A (010) slab of MnGa₂O₄ (manganese gallate) (space group #12) (slab thickness = 7.5 Å) was studied in HISS (remark: not the ground state), where its calculated bandgap equals 3.32 eV.